DFT results

[PBEsol ΔSCF on r²SCAN+rVV10 geometries] surface-hydroxylated (0001) α-Al2O3 (areal density of bridging OH = 15.3 nm⁻²), C atom (bonded to 3 H and O; one of 4 alike) of intact adsorbed Ti(OMe)4, coverage 0.73 per nm² (remark: its lab check passed, but had no case like this): binding energy E_b of the carbon 1s level with respect to the vacuum level of the surface without adsorbates (calibrated to one measured line) = 290.97 eV